Computed values

1. Si (silicon) (P6_3/mmc), embedded four-layer slab with cubic stacking on (0001), both boundaries taken together, periodic images 57 Å apart: HSE06 on r2SCAN geometries (remark: not checked against measurements) calculated band gap without the fault 0.970 eV
2. SiC (silicon carbide) (P6_3mc), single Shockley fault with Zhdanov notation (4,2) on (0001), 6H polytype, Zhdanov notation read towards the Si face, 2% biaxial compressive strain in the plane, fault repeat distance 45 Å: TASK on r2SCAN geometries (remark: not checked against measurements) calculated band gap without the fault 2.578 eV
3. InN (P63mc), inversion domain boundary of the type IDB* on (11-20), repeated every 30 Å: HSE06 on r2SCAN geometries (remark: not checked against measurements) calculated band gap without the fault 0.676 eV
4. GaP (gallium phosphide) (F-43m), (111) CTB, twinned by rotation, not reflection, boundary recurring every 34 Å: TASK on r2SCAN geometries (remark: not checked against measurements) calculated band gap without the fault 2.381 eV
5. ZnS (F-43m), inclusion of four hexagonally stacked layers on (111), both faces together, repeated every 50 Å: HSE06 on r2SCAN geometries (remark: not checked against measurements) calculated band gap without the fault 3.376 eV
6. InP (indium phosphide) (F-43m), (111) nanotwin three interplanar spacings thick, both boundaries taken together, periodic images 51 Å apart: HSE06 on r2SCAN geometries (remark: not checked against measurements) calculated band gap without the fault 1.350 eV
7. BeO (beryllium oxide) (P6_3mc), (11-20) PSF, 1/2[1-101] shift, periodic faults 30 Å apart: DFT (r2SCAN) (remark: not checked against measurements) calculated band gap without the fault 8.557 eV
8. GaAs (gallium arsenide) (F-43m), intrinsic SF on (111), ε_∥ = −2% (biaxial, in-plane, tension positive), repeat distance 46 Å: TASK on r2SCAN geometries (remark: not checked against measurements) calculated band gap without the fault 1.802 eV